Computed values

- KInBr3 in R-3: HSE06 theoretical VBM–CBM gap 2.2 eV
- Mg3ZnO4 in Cmmm, on the lattice of Mg3MnO4: PBEsol electron band mass 0.29 m_e
- AlVO4 in Cmcm: r2SCAN bulk modulus B 121 GPa
- Ti3Fe4Ga in P4/mmm, +4.5% biaxial strain in the (001) plane, other dimensions held: PBEsol E_strain 67.23 meV atom⁻¹, ⟨σ_∥⟩ (tension positive) 18.24 GPa
- orthorhombic lead tetroxide in Pbam, +1% biaxial strain in the (001) plane, other dimensions held: HSE12s theoretical E_g^dir 2.747 eV, orientationally averaged effective hole mass (harmonic average) 0.712 m_e
- monoclinic RhTa2Te6 in C2/m: r²SCAN+rVV10 density of states within about 0.2 eV of the Fermi energy 0.471 states/eV per atom
- hexagonal Ge3V5 in P63/mcm, -1.5% biaxial strain in the (0001) plane: PBEsol net magnetic moment μ 0.1 Bohr magnetons per atom
- GdO2 in Fm-3m: MVS net magnetic moment μ 2.0 Bohr magnetons per atom
- CaZn in Pnma: r2SCAN enthalpy of formation -0.3 eV/atom
- Ta6InBi in Pm-3: PET-MAD-S 1.6 (machine-learned potential) average volume per atom 19 Å^3/atom
- tetragonal ordered Ba0.5Sr0.5FeO3 in P4/mmm, spins up-up-down: HSE06 theoretical VBM–CBM gap 0.0 eV
- monoclinic FeMnNi3Pd2Pt in Pm, at 1.5 GPa: PBEsol net magnetic moment μ 1.2 Bohr magnetons per atom
- orthorhombic Al6Mn in Cmcm, -2.25% uniaxial strain along [001]: PBEsol density of states within about 0.4 eV of the Fermi energy 0.347 states/eV per atom, E_strain 3.557 meV atom⁻¹, longitudinal stress in uniaxial tension (+) or compression (−) -3.400 GPa
- trigonal germanium carbide in P3m1, at 2 GPa: GW (G0W0@r²SCAN) theoretical VBM–CBM gap 2.6 eV
- Sc4As2Se3 in C2/m: PBEsol average volume per atom 22 Å^3/atom
- TbMnSb2 in P4/nmm, -1.2% biaxial strain in the (001) plane: PBEsol net magnetic moment μ 1.4 Bohr magnetons per atom